First-principles data

GGA-PBEsol run on AlCoRhRu(112̄0) slab [P3m1], 5.4 Å film finished: magnetic moment = 0.59 μB per atom